DFT results

SCAN+rVV10 predicts that AgCuMn2O4 (space group P-6m2) (remark: not the ground state) has a density of states within about 0.2 eV of the Fermi level of 0.409 states/eV per atom, a spin polarisation near the Fermi level of 100 % and a largest spin moment on one atom of 3.808 μB.

r2SCAN gives Mg2Pt3Si (space group R-3m) (using the Mg2Ni3Si cell parameters) a density of states within about 0.2 eV of the Fermi level of 0.241 states/eV per atom.

r2SCAN gives SrCuGe (space group P63/mmc) ((11-20) plane strained biaxially by -0.8%) a density of states within about 0.2 eV of the Fermi level of 0.747 states/eV per atom, an energy relative to the unstrained cell of 1.002 meV/atom and a mean in-plane stress, positive in tension of -0.763 GPa.

HSE06 gives TiTaZn4 (space group P4/mmm) a density of states within about 0.2 eV of the Fermi level of 0.327 states/eV per atom, a shear modulus (Hill average) of 65.37 GPa, a Young's modulus (Hill average) of 165.1 GPa, an elastic constant C11 of 202.4 GPa, an elastic constant C12 of 76.23 GPa and an elastic constant C13 of 85.53 GPa.

N12 gives AgZn2Ga (space group R3m) (+2.25% shear strain between [1-100] and [11-20]) a density of states within about 0.2 eV of the Fermi level of 0.281 states/eV per atom, a mean Fermi velocity of 10.06 10⁵ m/s, an energy relative to the unstrained cell of 0.580 meV/atom and a shear stress of 0.431 GPa.

optB86b-vdW predicts that PtNiSi (space group P4/nmm) has a density of states within about 0.2 eV of the Fermi level of 0.119 states/eV per atom.

LDA gives Y6InSnC2 (space group Fm-3m) a density of states within about 0.2 eV of the Fermi level of 0.296 states/eV per atom.

LDA predicts that trichromium silicide (space group Pm-3n) ((110) plane strained biaxially by -3.6%) has a density of states within about 0.2 eV of the Fermi level of 0.610 states/eV per atom, an energy relative to the unstrained cell of 53.74 meV/atom and a mean in-plane stress, positive in tension of -22.85 GPa.

r2SCAN predicts that Ru5Si (space group Cmmm) has a density of states within about 0.2 eV of the Fermi level of 0.984 states/eV per atom.

MS2 gives BaPdGe2 (space group R-3m) a density of states within about 0.2 eV of the Fermi level of 0.345 states/eV per atom and a mean Fermi velocity of 5.712 10⁵ m/s.

LDA (VWN) predicts that WMoPt2 (space group Pmmm) has a density of states within about 0.2 eV of the Fermi level of 0.786 states/eV per atom and a mean Fermi velocity of 3.779 10⁵ m/s.

HSE03 gives YRu2GeAs (space group I4mm) a density of states within about 0.2 eV of the Fermi level of 0.297 states/eV per atom, a shear modulus (Hill average) of 84.90 GPa, a Young's modulus (Hill average) of 215.5 GPa, an elastic constant C11 of 281.0 GPa, an elastic constant C12 of 107.6 GPa and an elastic constant C13 of 94.11 GPa.

LDA predicts that BaPtAl6 (space group P4/mmm) has a density of states within about 0.2 eV of the Fermi level of 0.315 states/eV per atom.

vdW-DF3-opt1 predicts that Bi3AlO (space group Pm-3m) has a density of states within about 0.2 eV of the Fermi level of 0.663 states/eV per atom, an elastic constant C11 of 100.3 GPa, an elastic constant C12 of 47.75 GPa and an elastic constant C44 of -9.05 GPa.

HSE03 gives Sr3InO (space group Pm-3m) a density of states within about 0.2 eV of the Fermi level of 0.758 states/eV per atom.

LDA predicts that PtNi2Pb (space group I-4m2) (using the PtNi2Ga cell parameters) has a density of states within about 0.2 eV of the Fermi level of 0.428 states/eV per atom, a mean Fermi velocity of 5.810 10⁵ m/s and a largest spin moment on one atom of 0.000 μB.

LDA predicts that TiMoTaSe6 (space group P3m1) has a density of states within about 0.2 eV of the Fermi level of 0.467 states/eV per atom.

BLYP gives SrGe3Si (space group I4mm) a density of states within about 0.2 eV of the Fermi level of 0.457 states/eV per atom.

BEEF-vdW gives BaCaIrAgN (space group Imma) ((001) plane strained biaxially by +1%) a density of states within about 0.2 eV of the Fermi level of 0.441 states/eV per atom, an energy relative to the unstrained cell of 2.481 meV/atom and a mean in-plane stress, positive in tension of 1.711 GPa.

OFR2 predicts that Zn2Si (space group Fm-3m) (+1% biaxial strain in the (001) plane) has a density of states within about 0.2 eV of the Fermi level of 0.209 states/eV per atom, a mean Fermi velocity of 9.935 10⁵ m/s, an energy relative to the unstrained cell of 1.011 meV/atom and a mean in-plane stress, positive in tension of 0.967 GPa.

vdW-DF3-opt1 gives Pd7Al (space group Fm-3m) a density of states within about 0.2 eV of the Fermi level of 1.339 states/eV per atom.

AM05 predicts that NbRu2Al (space group Fm-3m) (uniaxially strained by +1.5% along [111], zero transverse strain) has a density of states within about 0.2 eV of the Fermi level of 0.079 states/eV per atom, an energy relative to the unstrained cell of 3.926 meV/atom and a uniaxial stress, positive in tension of 5.884 GPa.

rMS-RPBEl predicts that TiPdNi2Ge2 (space group P4mm) has a density of states within about 0.2 eV of the Fermi level of 1.025 states/eV per atom.

HSE06 gives ScNi5 (space group F-43m) ((111) plane strained biaxially by +1.6%) a density of states within about 0.2 eV of the Fermi level of 0.737 states/eV per atom, an energy relative to the unstrained cell of 5.299 meV/atom and a mean in-plane stress, positive in tension of 4.428 GPa.